When ordered InTe0.5S2.5 [P1] is calculated with SevenNet-l3i5+D3(BJ) (machine-learned potential), the volume is 27 A^3/atom.

When Ir2 Np1 Si2 [Cmme] is calculated with DFT (PBEsol) (remark: not the ground state), the a-axis length is 5.771 angstrom, the unit-cell parameter b is 5.773 angstrom and the cell length c is 9.816 angstrom.